Simulation summary

rhombohedral Zn₅Sn (space group R32), pressure: 10 GPa; PET-OMAD-S (machine-learned potential); mean atomic volume: 15 Å³ per atom
monoclinic GeSi₃O₈ (space group C2), uniaxially strained by +1.2% along [010]; DFT-PBEsol; mean atomic volume: 15 Å³ per atom